Simulation summary

Within PBEsol, a (110) film of YScPd2 (about 7 Å thick, with Ni for the outermost Pd) is found to have an average nearest-neighbor distance ⟨d$_{NN}$⟩ of 2.696 Å, a vertical distance between the top and bottom atoms of 4.830 Å and a substituent–host nearest-neighbor distance in the film of 2.511 Å.

The (100) surface of Au6Cu3Ga2 [P-1] (4.6 Å film) was studied in PBEsol, where its average nearest-neighbor distance ⟨d$_{NN}$⟩ equals 2.536 Å, its slab thickness between the outermost nuclei equals 2.887 Å and its smallest interatomic separation equals 2.472 Å.

Within PBEsol, the (100) V$_{4}$Pd surface [Fmmm, no. 69] (9.2 Å slab) is found to have an average nearest-neighbor distance ⟨d$_{NN}$⟩ of 2.448 Å, a slab thickness between the outermost nuclei of 8.101 Å and a smallest interatomic separation of 2.348 Å.

the (100) AuAl surface [Pnma, no. 62] (6.2 Å slab) was studied in r2SCAN, where its average nearest-neighbor distance ⟨d$_{NN}$⟩ equals 2.538 Å, its slab thickness between the outermost nuclei equals 4.904 Å and its smallest interatomic separation equals 2.521 Å.